Computed values

## low quartz (SiO2), Hg substitutional on Si (Hg_{Si}), charge +1, spin 3/2, about C1 symmetry, nucleus: O with 1 Si at 1.69 Å and 1 Hg at 1.98 Å, 2.99 Å from the atom with the most spin
DFT-HSE06 results
remark: a lower, rearranged state exists; the ground state is unsure
site-projected net spin of p character (PAW sphere): 0.604 electrons

## rutile TiO2, Pt substitutional on Ti (Pt_{Ti}), charge +1, spin 1/2, about C1 symmetry, nucleus: O with 3 Ti at 1.93 to 1.99 Å, 2.76 Å from the atom with the most spin, mean of 2 alike
DFT-HSE06 results
site-projected net spin of p character (PAW sphere): 0.015 electrons

## orthorhombic HfO2 [Pca21], defect pair of a C substitutional on O and a Sc substitutional on Hf (C_{O}–Sc_{Hf}), charge 0, spin 1/2, on the O site with 3 Hf at a mean 2.10 Å, about C1 symmetry, nucleus: O with 3 Hf at 2.04 to 2.12 Å, 2.65 Å from the atom with the most spin
DFT-HSE06 results
remark: this charge is never the stable one; the electron may be partly the host's own
site-projected net spin of p character (PAW sphere): 0.017 electrons

## alpha-Al2O3, defect pair of a Hf substitutional on Al and an Al vacancy (Hf_{Al}–V_{Al}), charge +1, spin 3/2, about C1 symmetry, nucleus: O with 4 Al at 1.87 to 1.99 Å, 4.85 Å from the atom with the most spin
DFT-HSE06 results
remark: the ground state is unsure
site-projected net spin of p character (PAW sphere): 0.121 electrons

## hexagonal La2O3, Fe substitutional on La (Fe_{La}), charge +1, spin 3, about Cs symmetry, nucleus: O with 1 Fe at 1.92 Å and 3 La at 2.37 Å, 1.92 Å from the atom with the most spin
DFT-HSE06 results
site-projected net spin of p character (PAW sphere): 0.155 electrons

## wurtzite ZnO [P63mc], defect pair of a S substitutional on O and a Zn vacancy (S_{O}–V_{Zn}), charge +1, spin 1/2, about C1 symmetry, nucleus: O with 3 Zn at 1.94 to 1.96 Å, 2.44 Å from the atom with the most spin
DFT-HSE06 results
site-projected net spin of p character (PAW sphere): 0.243 electrons

## C-type Y2O3, defect pair of a Hf substitutional on Y and a N substitutional on O (Hf_{Y}–N_{O}), charge +1, spin 1/2, on the Y site with 6 O at a mean 2.28 Å, about C1 symmetry, nucleus: O with 4 Y at 2.21 to 2.34 Å, 4.66 Å from the atom with the most spin
DFT-HSE06 results
site-projected net spin of p character (PAW sphere): 0.011 electrons

## B1 MgO, defect pair of a Li substitutional on Mg and an O vacancy (Li_{Mg}–V_{O}), charge 0, spin 1/2, about C4v symmetry, nucleus: O with 6 Mg at 2.09 to 2.13 Å, 2.09 Å from the atom with the most spin, mean of 4 alike
DFT-HSE06 results
site-projected net spin of p character (PAW sphere): 0.015 electrons

## β-Si3N4, defect pair of a Mg substitutional on Si and O in an interstitial position (Mg_{Si}–O_{i}), charge -1, spin 1/2, about Cs symmetry, nucleus: O with 1 N at 1.34 Å and 1 Mg at 2.25 Å, part of the defect and with the most spin
DFT-HSE06 results
site-projected net spin of p character (PAW sphere): 0.504 electrons

## monoclinic ZrO2, defect pair of a Ge substitutional on Zr and an O vacancy (Ge_{Zr}–V_{O}), charge -1, spin 1/2, on the O site with 3 Zr at a mean 2.09 Å, about C1 symmetry, nucleus: O with 3 Zr at 2.07 to 2.16 Å, 2.93 Å from the atom with the most spin
DFT-HSE06 results
site-projected net spin of p character (PAW sphere): 0.009 electrons

## 2H-AlN, defect pair of a Ti substitutional on Al and H in an interstitial position (Ti_{Al}–H_{i}), charge +1, spin 1/2, about Cs symmetry, nucleus: N with 3 Al at 1.88 to 1.89 Å and 1 Ti at 2.07 Å, 2.07 Å from the atom with the most spin
DFT-HSE06 results
remark: this charge is never the stable one
site-projected net spin of p character (PAW sphere): 0.004 electrons

## h-BN [P63/mmc], defect pair of an Al substitutional on B and a Be substitutional on B (Al_{B}–Be_{B}), at the measured lattice, charge +1, spin 1, about C1 symmetry, nucleus: N with 2 B at 1.42 Å and 1 Be at 1.55 Å, 2.54 Å from the atom with the most spin
DFT-HSE06 results
site-projected net spin of p character (PAW sphere): 0.098 electrons

## Si2N2O [Cmc21], C on N's site next to O on N's site, charge +1, spin 1/2, about C1 symmetry, nucleus: O with 2 Si at 1.61 to 1.63 Å, 2.76 Å from the atom with the most spin
DFT-HSE06 results
site-projected net spin of p character (PAW sphere): 0.015 electrons

## beta-Ga2O3, defect pair of a Ca substitutional on Ga and a Li substitutional on Ga (Ca_{Ga}–Li_{Ga}), charge -2, spin 1/2, on the Ga site with 4 O at a mean 1.84 Å and the Ga site with 6 O at a mean 2.00 Å, about C1 symmetry, nucleus: O with 2 Ga at 1.78 to 1.84 Å and 1 Li at 1.84 Å, 2.66 Å from the atom with the most spin
DFT-HSE06 results
site-projected net spin of p character (PAW sphere): 0.044 electrons

## ordered Hf0.5Zr0.5O2 [Pc], defect pair of a Sr substitutional on Hf and a Sr substitutional on Hf (Sr_{Hf}–Sr_{Hf}), polar orthorhombic phase, Hf and Zr in alternate (001) planes, charge -1, spin 1/2, about C1 symmetry, nucleus: O with 1 O at 2.06 Å, 1 Hf at 2.11 Å, 1 Zr at 2.11 Å and 1 Sr at 2.28 Å, with the most spin
DFT-HSE06 results
remark: this charge is never the stable one
site-projected net spin of p character (PAW sphere): 0.502 electrons